First-principles data

| Formula | Symmetry | Theory | net magnetic moment μ [μB/atom] |
|---|---|---|---|
| Sn7Nb12O44 | P-1 | PBE0 | 0.00 |